interstitial hydrogen in low-density amorphous InGaZnO4 (5.53 g/cm³), q = -1, H–In = 1.81 and 2.04 Å, nearest O at 2.44 Å from H; DFT (r2SCAN) (remark: a learned potential made the glass; this method's wavenumbers just missed their lab check); highest harmonic wavenumber of H: 1547 cm⁻¹; Bader charge on H: -0.41 e
H_i in a-In-Zn-O (In:Zn = 1:2), charge -1, with H bonded to Zn at 1.65 Å, In at 1.82 Å, Zn at 2.19 Å, and 2.51 Å from the nearest O; DFT (r2SCAN) (remark: a learned potential made the glass; this method's wavenumbers just missed their lab check); highest harmonic wavenumber of H: 1708 cm⁻¹; Bader charge on H: -0.43 e